DFT results

In4PAs2Sb (Pm, #6), uniaxial strain ∥ [010]: -3% by GGA-PBE => calculated E_gap 0.00 eV
PbGe9 (Imm2, #44) by SevenNet-l3i5 (machine-learned potential) => bulk modulus B0 54 GPa
Ga2AlP2Sb (Imm2) by LDA => calculated E_gap 0.71 eV
ZnGeO2 (P4/nmm) by vdW-DF-cx => harmonic mean of the directional hole effective masses 0.934 m₀
Cu2CdSnO4 (P-3m1, #164), (0001) biaxial strain, ε = +0.75% by LDA => spin polarisation near the Fermi level -24.40 %, largest single-site spin moment (m_max) 0.144 Bohr magnetons
RbK2Ni2O4 (Cmcm, #63) by PBE+U => net spin moment 0.11 μ_B/atom
Ag2Cu2Al (R3m, #160), uniaxial strain ∥ [0001]: +3.6% by PET-MAD-S 1.6 (machine-learned potential) => volume per atom 15.0 Å³ per atom
Na2VAlO4 (C2/m, #12), spin-polarized, FM by GGA-PBE => formation energy from the elements -2.26 eV per atom